compound  case  theory  remark  result
non-crystalline SiO2 with 4.1 surface OH per nm²  reaction O-H* + Si(nPr)Cl3 → O-SiCl3* + C3H8 (first ligand exchange), A = 1.45 nm² per surface cell  transition-state theory on ωB97M-V//r2SCAN+rVV10 with a CCSD(T) cluster correction  r2SCAN+rVV10 missed its lab check on barriers; one patch of a glass that a learned potential made  base-10 logarithm of the per-site rate (s⁻¹, per free site) of barrier crossing from the gas at 1 Torr and 100 °C -20.0; base-10 logarithm of the per-site rate (s⁻¹, per free site) of barrier crossing from the gas at 1 Torr and 200 °C -16.0; base-10 logarithm of the per-site rate (s⁻¹, per free site) of barrier crossing from the gas at 1 Torr and 300 °C -13.3; base-10 logarithm of the per-site rate (s⁻¹, per free site) of barrier crossing from the gas at 1 Torr and 400 °C -11.5; log10 of the rate coefficient in s⁻¹ for crossing the barrier out of the adsorbed state at 100 °C -17.7; log10 of the rate coefficient in s⁻¹ for crossing the barrier out of the adsorbed state at 200 °C -11.4
initially bare amorphous InGaZnO4, after adsorbing 12.0 H per nm²  reaction 1/2 H2(g) → H(surface), 1.16 nm² cell  rev-vdW-DF2//r2SCAN+rVV10  not checked against measurements; a rebuilt layer, which a real surface needn't reach; one patch of a glass that a learned potential made  mean ΔE_rxn from zero up to this coverage -0.37 eV; interval-averaged reaction energy (coverage from 6.9/nm² to the current coverage) -0.19 eV